bare (-111) surface of monoclinic ZrO2, O atom (bonded to N, and to Zr of the surface) of intact adsorbed N2O, surface coverage 0.75 nm⁻² by r²SCAN on r²SCAN+rVV10 geometries (remark: less sure, as electrons probably drifted into a level that the hole pulls down) => atoms-in-molecules (AIM) charge on O with the core vacancy present and its charge counted -0.26 e, Bader electron gain ΔN of the adsorbate in response to core ionization (overestimates the transferred charge) 0.17
hydroxylated m-HfO2(001) at a bridging OH coverage of 7.6 nm⁻², O atom (bonded to H and C; donating an H bond to O) of intact adsorbed HCOOH, surface coverage 0.95 nm⁻² by r²SCAN on r²SCAN+rVV10 geometries (remark: at best metastable, as a reacted form is lower) => Q_Bader of O (ground state) -1.23 e, atoms-in-molecules (AIM) charge on O with the core vacancy present and its charge counted -0.71 e, Bader electron gain ΔN of the adsorbate in response to core ionization (overestimates the transferred charge) 0.17
amorphous Al2O3 sandwiched between TaN(001) electrodes, O atom (bonded to 2 Al at 1.80 to 1.95 Å and 1 Ta at 2.12 Å; 1.9 Å into the amorphous Al2O3 from the electrode's outer plane) in a stack by DFT (r2SCAN) (remark: one small model of the interface; the stack has a lower, rebuilt form) => topological (Bader) charge of O in the ground state -1.61 e, number of electrons gained by the core-ionized atom in bands within ~1 eV of EF 0.00
bixbyite In2O3 (Ia-3), defect pair of Ge at the In position and Zn at the In position, defect charge 0, sites: In (6 × O at 2.18 Å) and In (6 × O at 2.13–2.23 Å) by DFT (r2SCAN) => mean QTAIM charge q(O) of 2 atoms 3.5 Å from the centre of the defect -1.28 e, Bader charge on a single O atom at 3.6 Å from the defect centre -1.28 e, Bader charge on a single In atom at 3.9 Å from the defect centre 1.94 e, Bader charge on a single In atom at 4.5 Å from the defect centre 1.93 e, Bader charge on a single O atom at 5.6 Å from the defect centre -1.29 e
hexagonal La2O3 (P-3m1), defect pair of F at the O position and Ge at the La position, +2 charge state, on the 6-fold coordinated O site (O–La = 2.73 Å) by DFT (r2SCAN) => mean QTAIM charge q(O) of 2 atoms 1.8 Å from the centre of the defect -1.34 e, mean QTAIM charge q(La) of 2 atoms 2.9 Å from the centre of the defect 2.13 e, Bader charge on a single O atom at 3.1 Å from the defect centre -1.34 e, Bader charge on a single O atom at 3.2 Å from the defect centre -1.38 e, mean QTAIM charge q(La) of 2 atoms 3.3 Å from the centre of the defect 2.12 e, mean QTAIM charge q(O) of 2 atoms 3.4 Å from the centre of the defect -1.37 e
(101) surface of α-cristobalite SiO2 bearing 2.4 trimethylsiloxy and 2.4 OH groups per square nanometer, surface O atom (bonded to H and Si, and to Nb of the adsorbate; 3.3 Å below the adsorbate-free surface's top heavy atom) beside intact adsorbed NbCl5, surface coverage 0.61 nm⁻² by r²SCAN on r²SCAN+rVV10 geometries (remark: one of several forms of this termination) => Q_Bader of O (ground state) -1.47 e, atoms-in-molecules (AIM) charge on O with the core vacancy present and its charge counted -1.04 e
(111) facet of Y2O3 in the bixbyite structure, hydroxylated to 3.1 bridging OH per nm², surface O atom (bonded to H and 3 Y; 0.6 Å below the adsorbate-free surface's top heavy atom) beside reacted HCOOH (split into CHO2 (on Y) and H (on O)), surface coverage 0.52 nm⁻² by r²SCAN on r²SCAN+rVV10 geometries (remark: other products may be lower) => Q_Bader of O (ground state) -1.40 e, atoms-in-molecules (AIM) charge on O with the core vacancy present and its charge counted -0.85 e
bare Mo(110), O atom (bonded to C and Hf, and to Mo of the surface) of intact adsorbed Hf(MeCp)2Me(OMe), coverage 0.65 per nm² by r²SCAN on r²SCAN+rVV10 geometries (remark: partly dissociated, with a bond stretched by over 18%; at best metastable, as a reacted form is lower) => Q_Bader of O (ground state) -1.23 e, atoms-in-molecules (AIM) charge on O with the core vacancy present and its charge counted -0.76 e, Bader electron gain ΔN of the adsorbate in response to core ionization (overestimates the transferred charge) 0.60